DFT results

DD-PBE0 on HSE06 geometries predicts that the Nb_{Zr}-F_{i} complex in monoclinic ZrO2 (charge -1, spin 1/2, about C1 symmetry, nucleus: Zr with 7 O at 2.06 to 2.24 Å, 3.42 Å from the atom with the most spin) (remark: hardly checked against measurements for such a metal; the isotropic part lacks core polarization) has a ⁹¹Zr anisotropic hyperfine coupling constant b (A∥ = a + 2b) of 0.47 MHz.
PBEsol on HSE06 geometries predicts that the La_{Hf}-Sc_{Hf} complex in HfZrO4 [Pc, No. 7] (polar orthorhombic phase, Hf and Zr in alternate (001) planes, charge -1, spin 1/2, about C1 symmetry, nucleus: Zr with 7 O at 2.03 to 2.30 Å, 3.96 Å from the atom with the most spin) (remark: this charge is never the stable one; the isotropic part lacks core polarization) has a ⁹¹Zr anisotropic hyperfine coupling constant b (A∥ = a + 2b) of -5.99 MHz.